| Compound | Symmetry | System | Theory | Substitution energy E_sub [eV] |
|---|---|---|---|---|
| LaYNi4Ga2 | No. 187 | zinc-on-nickel substitution (next to 3 Ga, 1 La, 3 Ni and 3 Y), 1 in 16 | DFT (r2SCAN) | 0.16 |